With rMS-RPBEl, we obtain for intermetallic Ru3Ir2Co2 [R-3m] a N(E) within ~0.2 eV of EF of 1.111 states/eV per atom, a spin polarization ratio near the Fermi energy of -18.76 % and a largest local spin magnetic moment μ_spin of 1.778 μB.
With r2SCAN+SOC, we obtain for ScPd5Al4 [P4/mmm] a N(E) within ~0.2 eV of EF of 0.398 states/eV per atom.
With HSE12s, we obtain for Ta2Re4Mo [C2/m] a N(E) within ~0.2 eV of EF of 0.551 states/eV per atom.
With DFT (r2SCAN), we obtain for CoIr3Ge2 (cobalt iridium germanide) [P-6m2] (external pressure of 2 GPa) a N(E) within ~0.2 eV of EF of 0.578 states/eV per atom.
With AM05, we obtain for FeTe (iron telluride) [Fm-3m] (remark: not the ground state) a N(E) within ~0.2 eV of EF of 2.156 states/eV per atom, a mean carrier speed at the Fermi energy of 2.213 10⁵ m/s, a spin polarization ratio near the Fermi energy of -74.58 % and a largest local spin magnetic moment μ_spin of 2.387 μB. Experiment gives FeTe (P4/nmm) an ordered moment of 2 μB (for Fe, approximate value, slight excess Fe, neutron diffraction).
With hybrid DFT (HSE06), we obtain for V3Ta2Al [P4/mmm] a N(E) within ~0.2 eV of EF of 0.719 states/eV per atom.
Calculations on Ca2PbBiO6 (calcium lead bismuth oxide) [R3] with DFT (PBEsol) yield a N(E) within ~0.2 eV of EF of 0.217 states/eV per atom.
Calculations on SnMoSe4 (tin molybdenum selenide) [C2/m] with TASK yield a N(E) within ~0.2 eV of EF of 0.441 states/eV per atom.
With DFT-LDA, we obtain for quaternary Heusler SnCoRhMn a N(E) within ~0.2 eV of EF of 0.341 states/eV per atom, a mean carrier speed at the Fermi energy of 5.352 10⁵ m/s, a spin polarization ratio near the Fermi energy of 59.11 % and a largest local spin magnetic moment μ_spin of 3.324 μB.
With hybrid DFT (HSE06), we obtain for intermetallic FeRuPt4Ni4 [P4mm] a N(E) within ~0.2 eV of EF of 0.406 states/eV per atom, a spin polarization ratio near the Fermi energy of -15.95 % and a largest local spin magnetic moment μ_spin of 3.421 μB.
With rev-vdW-DF2, we obtain for HfSn2Se6 (hafnium tin selenide) [R-3] (biaxially strained by +2% in the (0001) plane) a N(E) within ~0.2 eV of EF of 0.310 states/eV per atom, an energy relative to the unstrained structure of 5.703 meV/atom and a mean in-plane normal stress in the tension-positive convention of 1.633 GPa.
With BEEF-vdW, we obtain for SrHg2InBi [C2/m] (+1% biaxial strain in the (010) plane) (remark: doubtful) a N(E) within ~0.2 eV of EF of 0.263 states/eV per atom.